Calculated properties

At the DFT-PBEsol level, KBa2SbO (space group P4/mmm) shows a constant-volume pressure rise per kelvin at 300 K from DFT-PBEsol of 2.44 MPa/K and a PBEsol adiabatic pressure derivative of temperature (∂T/∂p)_S at 300 K of 13.6 K/GPa.